Simulation summary

When a 6-atom Mg nanocluster on a single-layer 1T-HfS$_{2}$ nanosheet (most stable flat-lying geometry) is calculated with r2SCAN+rVV10 (remark: the flat form isn't level), the shortest Mg-Mg bond length in the cluster is 2.89 Å, the closest contact with a surface S atom is 2.46 Å, the net Hirshfeld spin moment of the cluster is 0.0 μB and the adhesion energy relative to the free cluster frozen in its supported geometry (positive = bound) is 6.14 eV.